DFT results

| crystal | symmetry | case | theory | result |
|---|---|---|---|---|
| rhombohedral MgZnTi$_2$O$_6$ | R3 | - | HSE06 | ε$_∞$ 4.44; frequency of the softest optical mode at the Brillouin-zone center 145 cm^-1; frequency of the highest optical mode at the Γ point (LO–TO splitting included) 809 cm^-1 |
| orthorhombic NiTi$_2$O$_5$ | Cmcm | - | HSE06, on the structure from r2SCAN+U, of the electrons alone, at long wavelengths | double refraction 0.105; real part of the refractive index 2.193 |
| rhombohedral Li$_2$HfNbIrPtGa$_2$ | R3m | - | r2SCAN | formation energy per atom -0.77 eV/atom |
| orthorhombic Sn$_3$Ge | Pmn2$_1$ | temperature: 300, bands: hse06, doping: 20 | Boltzmann transport in two models of scattering (r2SCAN's bands fitted to HSE06's, with spin-orbit coupling) | two-signed Seebeck coefficient at room temperature 0.0 uV/K |
| trigonal CaSn$_2$S$_2$ | P$\bar{3}$m1 | - | HSE06 | theoretical minimum direct energy gap 0.90 eV |
| orthorhombic SrAuAl$_4$ | Cmcm | (112) face | r2SCAN | work function Φ 3.78 eV |
| triclinic Na$_3$Li$_2$CaNbNiAs$_4$ | P1 | - | r2SCAN+rVV10 | formation energy per atom -0.75 eV/atom |
| orthorhombic Ba$_2$Hg(BO$_3$)$_2$ | Pnnm | - | r2SCAN0 | ε$_s$ 6.9 |